Calculated properties

AgMgGe2O6 in #15 was studied in DFT (r2SCAN), where its field gradient Vzz (Ge) equals -9.59 ×10²¹ V/m², its field gradient's asymmetry (Ge) equals 0.61, its quadrupole coupling size (Ge) equals 45.4 MHz and its highest NQR line (Ge) equals 7.34 MHz. Within DFT (r2SCAN), Nb5ZnSb2 (niobium zinc antimonide) in #140 is found to have a reflectance (450 nm) of 52 %, a reflectance (550 nm) of 54 %, a reflectance (633 nm) of 58 % and a reflectance (650 nm) of 59 %. Within DFT (r2SCAN), LaTiB4 (lanthanum titanium boride) in #191 is found to have a wavelength (dip in reflectance) of 610 nm and a reflectance (dip in reflectance) of 51 %. Within DFT (r2SCAN), Ba4B11O20F in #36 is found to have a formation energy of -2.90 eV per atom. Within DFT (r2SCAN), NdMoO4Cl in #55 is found to have an electrons per atom (filled shells, Cl 3p) of 5.5 and a band centre from the valence band top (filled shells, Cl 3p) of -1.19 eV. NaScIn2Br6 in R3 was studied in hybrid DFT (HSE06), where its calculated band gap equals 3.53 eV. Within r2SCAN+rVV10 shifted to the HSE06 gap, C6H14F4HfN2O2 in #15 is found to have a refractive index at 589 nm (at 20° from a) of 1.55, a refractive index at 589 nm (along b) of 1.57 and a refractive index at 589 nm (at 30° from c) of 1.63. Y2Rh3IrP4 (yttrium rhodium iridium phosphide) in #115 was studied in DFT (r2SCAN), where its resistivity times mean free path along worst axis equals 30.9 ×10⁻¹⁶ Ω m². Within DFT (r2SCAN), intermetallic Ti3In in #223 is found to have a reflectance (450 nm) of 52 %, a reflectance (550 nm) of 57 %, a reflectance (633 nm) of 62 % and a reflectance (650 nm) of 62 %. Within DFT (r2SCAN), intermetallic ScWFe in #74 is found to have a calculated band gap of 0.00 eV. Ti2MnIr2AgAl2 in #115 was studied in DFT (r2SCAN) (remark: metallic, and in good metals electrons carry most of the heat), where its bulk over shear modulus equals 2.01, its longitudinal sound speed equals 5.78 km/s, its transverse sound speed equals 3.16 km/s, its mean sound speed equals 3.53 km/s, its Debye temperature equals 434 K and its minimum lattice thermal conductivity equals 1.1 W/(m K). Within DFT (r2SCAN), intermetallic LaAg3Ga in #8 is found to have a states at the Fermi level per eV per atom of its element (La 5d) of 0.92, a states at the Fermi level per eV per atom of its element (La 4f) of 0.093, a states at the Fermi level per eV per atom of its element (Ag 4d) of 0.043, a states at the Fermi level per eV per atom of its element (Ga 4s) of 0.044 and a states at the Fermi level per eV per atom of its element (Ga 4p) of 0.46. Rb3K2PuO6 (rubidium potassium plutonium oxide) in #12 was studied in r2SCAN+U, where its electrons per atom (filled shells, Rb 4p) equals 5.9, its band centre from the valence band top (filled shells, Rb 4p) equals -9.98 eV, its electrons per atom (filled shells, K 3p) equals 6.0, its band centre from the valence band top (filled shells, K 3p) equals -11.89 eV, its electrons per atom (filled shells, Pu 6d) equals 1.7 and its band centre from the valence band top (filled shells, Pu 6d) equals -2.41 eV. Within r2SCAN+rVV10 shifted to the HSE06 gap, KZnP in P-6m2 is found to have a calculated onset above band gap of 0.14 eV, an onset of direct absorption at 10 per μm of 2.81 eV, a direct absorption at 589 nm of 2.9 per μm and an efficiency of an ideal solar cell 0.5 μm thick by direct absorption of 23.7 %. Within r2SCAN shifted to the HSE06 gap, strontium zinc oxysulfide (SrZnOS) in #36 is found to have a refractive index at 589 nm (along a) of 2.19, a refractive index at 589 nm (along b) of 2.06 and a refractive index at 589 nm (along c) of 2.04. Within DFT (r2SCAN), intermetallic Au8InGa2 in #12 is found to have an electrons per atom (filled shells, Ga 4s) of 1.4, a band centre from the Fermi level (filled shells, Ga 4s) of -6.94 eV, an electrons per atom (filled shells, Ga 4p) of 2.4 and a band centre from the Fermi level (filled shells, Ga 4p) of -4.33 eV. ScHfFe2 in P4/mmm was studied in DFT (r2SCAN), where its field gradient Vzz (Sc) equals 1.55 ×10²¹ V/m², its field gradient's asymmetry (Sc) equals 0.78, its quadrupole coupling size (Sc) equals 8.25 MHz, its highest NQR line (Sc) equals 1.65 MHz, its field gradient Vzz (Hf) equals -14.2 ×10²¹ V/m² and its field gradient's asymmetry (Hf) equals 0.48. intermetallic CaBe13 in #226 was studied in DFT (r2SCAN), where its permittivity at 633 nm (ε1) equals -0.08 and its permittivity at 633 nm (ε2) equals 22. Within DFT (r2SCAN), YIrAsO in #129 is found to have a formation energy of -2.01 eV per atom. Within r2SCAN+rVV10, CsPaP2 in R-3m is found to have an electron mass (in the ab plane) of 7.4 m_e and an electron mass (along c) of 4.9 m_e. intermetallic Sr5In in #12 was studied in DFT (r2SCAN), where its shear modulus equals 9.9 GPa, its Young's modulus equals 24.2 GPa, its Poisson ratio equals 0.22, its density equals 3.15 g/cm³, its hydrostatic bulk modulus equals 14.4 GPa and its universal anisotropy index equals 1.3. Sc4SeS4 in #12 was studied in DFT (r2SCAN), where its permittivity at 633 nm (ε1) equals 2.1 and its permittivity at 633 nm (ε2) equals 1.8. YMnInTe3 (yttrium manganese indium telluride) in #62 was studied in r2SCAN+rVV10, where its mean Bader charge (Y) equals 1.83 e, its mean Bader charge (Mn) equals 0.85 e, its mean Bader charge (In) equals 0.59 e and its mean Bader charge (Te) equals -1.09 e. Within DFT (r2SCAN), Ir-193 Mossbauer data on intermetallic BaIr6In12 in #166 is found to have an isomer shift against Ir metal (Ir) of -0.52 mm/s. Within r2SCAN+rVV10, RbZnPuTe3 (rubidium zinc plutonium telluride) in #63 is found to have a band centre from the valence band top (filled shells, Pu 5f) of -0.84 eV, an electrons per atom (filled shells, Te 5s) of 1.7, a band centre from the valence band top (filled shells, Te 5s) of -10.86 eV, an electrons per atom (filled shells, Te 5p) of 4.7 and a band centre from the valence band top (filled shells, Te 5p) of -2.27 eV. Cu3S2 (copper sulfide) in #113 was studied in DFT (r2SCAN), where its nearest neighbours (Cu–S) equals 2.27 Å. Within DFT (r2SCAN), intermetallic Mo2Ga4Al3 in #12 is found to have a mean Bader charge (Mo) of -0.86 e, a mean Bader charge (Ga) of -0.40 e and a mean Bader charge (Al) of 1.11 e. Rb3La2NdTe6 in C2/m was studied in hybrid DFT (HSE06) (remark: 4f levels left out), where its calculated band gap equals 2.13 eV. ordered Mg2RhSn0.5Ge0.5 in #187 was studied in DFT (r2SCAN), where its unscreened plasma energy of free electrons equals 5.06 eV, its least unscreened plasma energy over polarisations equals 1.96 eV, its lowest plasmon equals 14.31 eV, its plasmonic quality −ε1/ε2 at 633 nm equals 0.13, its sunlight absorbed by an opaque piece equals 44 % and its daylight through a 10 nm film equals 36 %. ordered YGa0.2Al0.8 in #123 was studied in DFT (r2SCAN), where its formation energy equals -0.48 eV per atom. Within r2SCAN+U+rVV10, molybdenum tetrafluoride (MoF4) in #1 is found to have a volume of 12.3 Å³ per atom. MgZrRh in P4/nmm was studied in DFT (r2SCAN), where its wavelength (dip in reflectance) equals 580 nm and its reflectance (dip in reflectance) equals 50 %.